First-principles data

compound & space group & functional & transverse acoustic velocity v$_T$ in polycrystalline form [km s⁻¹] & Θ$_D$ (elastic) [K] \\
\hline
Ga$_4$ReMn$_3$Si$_4$ & #107 & PET-OMat-S (machine-learned potential) & 3.696 & 519.9 \\
Al$_3$CoIr$_2$ & #123 & HSE06 & 3.327 & 469.2 \\